Simulation summary

[r²SCAN] Rb4RuO4 in C2/m: density = 4.404 g/cm³, average nearest-neighbour interatomic distance = 2.296 Å, lattice constant a = 9.673 Å, b-axis lattice constant = 6.481 Å, lattice parameter c = 6.359 Å, conventional unit-cell parameter β = 106.5 degrees
[r2SCAN+rVV10] In2TiH6 in C2/m: density = 4.995 g/cm³, average nearest-neighbour interatomic distance = 1.880 Å, lattice constant a = 6.029 Å, b-axis lattice constant = 6.879 Å, lattice parameter c = 4.981 Å, conventional unit-cell parameter β = 114.1 degrees
[r²SCAN] CuSiAsSe in R3m: density = 4.934 g/cm³, average nearest-neighbour interatomic distance = 2.302 Å, lattice constant a = 3.871 Å, lattice parameter c = 19.10 Å, average Se-site bond length (4 nearest neighbors) = 2.336 Å
[GGA-PBEsol] Fe3MgSn2 in P6/mmm: density = 7.005 g/cm³, average nearest-neighbour interatomic distance = 2.617 Å, lattice constant a = 5.221 Å, lattice parameter c = 4.310 Å, average Mg-site bond length (6 nearest neighbors) = 2.611 Å
[r²SCAN] MgTiAgIn in P4mm: density = 6.464 g/cm³, average nearest-neighbour interatomic distance = 2.873 Å, lattice constant a = 3.093 Å, lattice parameter c = 7.919 Å, average Ag-site bond length (12 nearest neighbors) = 2.928 Å
[r²SCAN] Zn2Ge in Fm-3m: density = 6.375 g/cm³, average nearest-neighbour interatomic distance = 2.582 Å, lattice constant a = 5.962 Å, average Ge-site bond length (8 nearest neighbors) = 2.582 Å
[HSE] BaCaW2O8 in I-4m2: density = 5.342 g/cm³, average nearest-neighbour interatomic distance = 1.905 Å, lattice constant a = 7.767 Å, lattice parameter c = 6.937 Å, average Ca-site bond length (8 nearest neighbors) = 2.628 Å
[r²SCAN] ordered Sc0.25Al0.75N in R3m: density = 3.316 g/cm³, average nearest-neighbour interatomic distance = 1.913 Å, lattice constant a = 3.166 Å, lattice parameter c = 31.48 Å, average Sc-site bond length (4 nearest neighbors) = 2.046 Å